1. cotunnite-type CaH2 [Pnma, #62], substitutional lithium impurity at the calcium site: DD-RSH-CAM (1+/1−) CTL above the VBM 2.23 eV, (1+/1−) CTL below the CBM 2.79 eV